Formula, Space group, System, Theory, Result
trigonal BaLuPd₂P₂, "P-3m1, No. 164", -, r2SCAN meta-GGA, average DOS within approximately ±0.2 eV of the Fermi level 0.215 states/eV per atom; unscreened plasma energy averaged over polarisation directions 3.830 eV; Drude ħω_p (ab-plane component) 4.677 eV; Drude plasma frequency for light polarized along c 0.520 eV; directionally averaged resistivity–mean free path product 25.76 10⁻¹⁶ Ω m²; basal-plane ρλ 17.28 10⁻¹⁶ Ω m²
Mg3ZnO, Pm-3m, -, LDA (VWN), average DOS within approximately ±0.2 eV of the Fermi level 0.228 states/eV per atom
rhombohedral Ge₃C, "R-3m, No. 166", -, HSE06 hybrid DFT, average DOS within approximately ±0.2 eV of the Fermi level 0.054 states/eV per atom
orthorhombic nickel diarsenide, "Pnnm, No. 58", in the NiP₂ lattice, DFT (PBEsol), average DOS within approximately ±0.2 eV of the Fermi level 0.286 states/eV per atom; unscreened plasma energy averaged over polarisation directions 4.569 eV
CeMg2Si2-type BaPd₂As₂, -, -, rev-vdW-DF2, average DOS within approximately ±0.2 eV of the Fermi level 0.557 states/eV per atom
trigonal TiMnTe₄, "P-3m1, No. 164", [11-20]–[0001] shear strain: +2.25%, PBEsol+SOC, average DOS within approximately ±0.2 eV of the Fermi level 0.667 states/eV per atom; largest local spin magnetic moment μ_spin 3.025 μ_B; maximum absolute m_orb over all atomic sites 0.077 μ_B
tetragonal PdMn₈, "I4/mmm, No. 139", in the PdNi₈ lattice, DFT (PBEsol), average DOS within approximately ±0.2 eV of the Fermi level 1.276 states/eV per atom
tetragonal CaAuZn₂Si, "I4mm, No. 107", "ε = -3.6% along [100], all other strain components zero", HSE06 hybrid DFT, average DOS within approximately ±0.2 eV of the Fermi level 0.279 states/eV per atom; strain-induced change in total energy 10.65 meV per atom; axial stress under uniaxial loading (tensile positive) -4.942 GPa
AlTiZnGa, Pmmm, -, DFT (PBEsol), average DOS within approximately ±0.2 eV of the Fermi level 0.291 states/eV per atom; average Fermi velocity 6.545 10⁵ m/s; arithmetic mean of the Voigt and Reuss shear moduli 82.23 GPa; Hill Young's modulus EH 200.1 GPa; unscreened plasma energy averaged over polarisation directions 5.107 eV; directionally averaged resistivity–mean free path product 14.23 10⁻¹⁶ Ω m²
Sc2NbZn, P4/mmm, "-3.6% biaxial strain in the (100) plane, other dimensions held", TPSS, average DOS within approximately ±0.2 eV of the Fermi level 0.854 states/eV per atom; average Fermi velocity 3.096 10⁵ m/s
trigonal NbTi₃Sb₂P₂, "P3m1, No. 156", "ε_[0001] = +3%, uniaxial", r²SCAN+SOC, average DOS within approximately ±0.2 eV of the Fermi level 0.431 states/eV per atom
tetragonal Gd₂BiO₂, "I4/mmm, No. 139", "ε = +1% along [001], all other strain components zero", PBEsol+U, average DOS within approximately ±0.2 eV of the Fermi level 0.125 states/eV per atom; spin polarization ratio near the Fermi energy -0.81 %; largest local spin magnetic moment μ_spin 6.856 μ_B